{"formula": "orthorhombic NbW3C4", "sg": "#38", "xc": "PET-MAD-S 1.6 (machine-learned potential)", "formation energy [eV per atom]": -0.3}
{"formula": "monoclinic AlNb", "sg": "#11", "xc": "r²SCAN", "formation energy [eV per atom]": -0.3}
{"formula": "monoclinic Hg3CdSSe2Te", "sg": "#8", "xc": "r²SCAN", "formation energy [eV per atom]": -0.3}
{"formula": "Pt4Al3Ga", "sg": "Im-3m", "xc": "PET-OMat-S (machine-learned potential)", "formation energy [eV per atom]": -0.8}